Formula  Case  Theory  Result
gaseous CuI  name: copper monoiodide  ωB97M-V without VV10//ωB97X-D3(BJ)  μ_tot 4.72 D
gaseous OsO4  -  ωB97X-D3(BJ)  μ_tot 0.00 D
gaseous [AlMe2(NH2)]2  -  PBE0-D3(BJ)  molecular dipole 0.02 D; E_HOMO -7.29 eV; theoretical frontier orbital energy gap 6.76 eV; E_ZPVE 520.8 kJ mol⁻¹; S⦵(298 K) 483 J/(mol K); calculated harmonic wavenumber of the strongest IR absorption band 817 1/cm
an isolated pair of neutral B and In atoms  lowest electronic state found, positive if the In end is positive  scalar-relativistic r²SCAN  dipole moment function μ(R) at R = 0.4 Å 0.45 D; dipole moment function μ(R) at R = 0.45 Å -1.32 D; dipole moment function μ(R) at R = 0.5 Å -1.22 D; dipole moment function μ(R) at R = 0.6 Å -1.63 D; dipole moment function μ(R) at R = 0.7 Å -1.11 D; dipole moment function μ(R) at R = 0.8 Å -0.69 D
gaseous RhCl4  name: rhodium tetrachloride  ωB97M-V without VV10//ωB97X-D3(BJ)  μ_tot 0.37 D
gaseous Nb(OH)  name: hydroxoniobium  ωB97M-V without VV10//ωB97X-D3(BJ)  μ_tot 1.44 D
gaseous RhH(SiH3)Cl(PF3)  -  ωB97X-D3(BJ)  μ_tot 3.01 D
gaseous W(CO)5(PMe3)  -  PBE0-D3(BJ)  molecular dipole 5.88 D; E_HOMO -6.38 eV; theoretical frontier orbital energy gap 4.94 eV; E_ZPVE 411.4 kJ mol⁻¹; S⦵(298 K) 599 J/(mol K); calculated harmonic wavenumber of the strongest IR absorption band 2045 1/cm
gaseous SiFI  name: fluoroiodosilylene  ωB97M-V without VV10//ωB97X-D3(BJ)  μ_tot 1.24 D
gaseous NbH5  name: niobium pentahydride  ωB97M-V without VV10//ωB97X-D3(BJ)  μ_tot 1.74 D
gaseous Nb(vinyl)F4  name: tetrafluoro(vinyl)niobium  ωB97M-V without VV10//ωB97X-D3(BJ)  μ_tot 2.07 D
gaseous CH3CHCHC(CH3)O  -  PBE0-D3(BJ)  magnitude of the electric dipole moment, μ 4.01 D; E_HOMO -7.18 eV; theoretical HOMO-LUMO gap (E_LUMO − E_HOMO) 5.74 eV; zero-point energy, E_ZPE 309.3 kJ mol⁻¹; standard absolute entropy, 298 K 345 J/(mol K)
gaseous MoCl6  -  PBE0-D3(BJ)  molecular dipole 0.01 D; E_HOMO -9.11 eV; theoretical frontier orbital energy gap 3.33 eV; E_ZPVE 21.2 kJ mol⁻¹; S⦵(298 K) 411 J/(mol K); calculated harmonic wavenumber of the strongest IR absorption band 393 1/cm
an isolated pair of neutral Ru and Ba atoms  lowest electronic state found, positive if the Ba end is positive  scalar-relativistic r²SCAN  dipole moment function μ(R) at R = 0.35 Å -4.64 D; dipole moment function μ(R) at R = 0.4 Å -4.90 D; dipole moment function μ(R) at R = 0.45 Å -4.37 D; dipole moment function μ(R) at R = 0.5 Å -3.10 D; dipole moment function μ(R) at R = 0.6 Å 0.82 D; dipole moment function μ(R) at R = 0.7 Å 0.36 D
gaseous NbH(CH3)3Cl  -  ωB97X-D3(BJ)  μ_tot 1.28 D
gaseous PHF  name: fluorohydridophosphorus  ωB97M-V without VV10//ωB97X-D3(BJ)  μ_tot 1.09 D